Within r²SCAN+D3(BJ), HfTiPd6Zn4 in I4/mmm, #139 (remark: doubtful: the cell and its end members may not have kept one structure) is found to have an excess enthalpy over a mechanical mixture of P4/mmm TiPd3Zn2 and P4/mmm HfPd3Zn2 of 3.897 meV per atom.

Within HSE06, Na2SrSnBr6 in R3, #146 (in the Na2CaSnBr6 lattice) is found to have a calculated minimum direct band gap of 4.228 eV.